First-principles data

Within PBEsol ΔSCF on r²SCAN+rVV10 geometries, an Al atom (bonded to 2 C and Cl, and to O of the surface) of intact adsorbed AlMe2Cl on clean amorphous InGaZnO₄ surface (adsorbed at an areal density of 0.86/nm²) (remark: its lab check passed, but had no case like this; one small patch, and a learned potential made the glass; its calibration, in a metal, may not carry over; at best metastable, as a reacted form is lower) is found to have a core-level Al 2p3/2 binding energy (from the vacuum level of the adsorbate-free surface, calibrated to one measured line) of 78.98 eV.
Within PBEsol ΔSCF on r²SCAN+rVV10 geometries, a surface Al atom (bonded to 6 Ni and 3 Al, and to F of the adsorbate; 0.2 Å above the adsorbate-free surface's top heavy atom; one of 4 alike) beside intact adsorbed MoF6 on clean (110) surface of NiAl (adsorbed at an areal density of 1.08/nm²) (remark: its lab check passed, but had no case like this; partly dissociated, with a bond stretched by over 18%; its calibration, in a metal, may not carry over) is found to have a core-level Al 2p3/2 binding energy (from the Fermi level, calibrated to one measured line) of 72.87 eV.